First-principles data

compound	symmetry	theory	remark	magnetic moment [μB per atom]
Li4Ca(BO3)2	Pnnm	HSE06	-	0.0
Fe2Pt	I4/mmm	r2SCAN	-	2.1
chalcopyrite InLiSe2	I-42d, No. 122	HSE06	-	0.0
hexagonal Y2Fe5Ni3B2 (yttrium iron nickel boride)	P6mm, No. 183	r2SCAN	-	0.0
Fe6Ge2B	P-62m	r2SCAN	-	1.5
Dy3FeSi2	Pnma	r2SCAN	4f moments left out	0.2
KBePO4	Pna21	r2SCAN	-	0.0
cubic Cs2B6H6	Fm-3m, No. 225	r2SCAN	-	0.0
hexagonal NbMnSi (niobium manganese silicide)	P-62m, No. 189	revTPSS	-	0.0
orthorhombic ZrGeTe4	Cmc21, No. 36	r2SCAN+rVV10	-	0.0
Hf3Si2	P4/mbm	r2SCAN	-	0.0
orthorhombic YCo6Ga6 intermetallic	Immm, No. 71	r2SCAN	the magnetic order is undecided	0.0
Fe3Rh4Ga	P4/mmm	r2SCAN	-	1.6
Gd2Fe2Br	P63/mmc	r2SCAN	the magnetic order is undecided	2.5
Y2FeIr3	P63/mmc	r2SCAN	-	0.0
monoclinic SnCdCu2Te3S	Cm, No. 8	HSE06+D3	-	0.0
monoclinic Bi2AsS2	C2/m, No. 12	r2SCAN+rVV10	-	0.0
orthorhombic HoFeB4 (holmium iron boride)	Pbam, No. 55	r2SCAN	4f moments left out; the magnetic order is undecided	0.0
rhombohedral HfVI6 (hafnium vanadium iodide)	R3, No. 146	r2SCAN+U	the magnetic order is undecided	0.4
Gd2Ni2O5	P4/mmm	HSE06	the magnetic order is undecided	0.0
orthorhombic ordered ScTe0.75Se0.25	Cmmm, No. 65	r2SCAN	-	0.0
monoclinic TiV2O4 (titanium vanadium oxide)	C2/m, No. 12	HSE06	-	0.0
pyrochlore V2Y2O7	-	r2SCAN	-	0.2
tetragonal NbZn2Al intermetallic	P4/mmm, No. 123	r2SCAN	-	0.0